Computed values

crystal	case	theory	remark	mean static electronic polarizability ⟨α⟩ [Å3]
gaseous Hf(OiPr)4	name: tetraisopropoxohafnium	ωB97M-V without VV10//ωB97X-D3(BJ)	not checked against measurements	30.9